Computed values

| Formula | Case | Theory | Remark | Result |
|---|---|---|---|---|
| Mn substituting for Ti at the (113) twin boundary in C54 TiSi2 | substituting for Ti 0.5 Å from the boundary plane, one solute atom per 0.72 nm², with a the shortest axis and c the longest | r²SCAN | not checked against measurements | solute segregation energy, referenced to a substitutional site in bulk TiSi2 (negative values favour segregation) 0.01 eV |
| Ru substituting for Si at the coincidence interface of C54 TiSi2(001) with Si-terminated 3C-SiC(111) | 1 solute per 0.59 nm², 3:7 surface-cell coincidence, twist 10.7°, SiC strain 1.6% and 1%, axes set so that a < b < c | r²SCAN | not checked against measurements; an idealized interface, with no sites tried inside the SiC | impurity segregation energy at the most favourable site with respect to a substitutional lattice site in bulk TiSi2 (negative = exothermic) -3.40 eV |